DFT results

## Nb3WTi2C6 in P-3m1
WC results
average DOS within approximately ±0.4 eV of the Fermi level: 0.358 states/eV per atom

## TlCoCl$_{3}$ in P6$_{3}$/mmc, FM configuration
PBEsol+SOC results
net magnetic moment μ: 0.60 μ_B/atom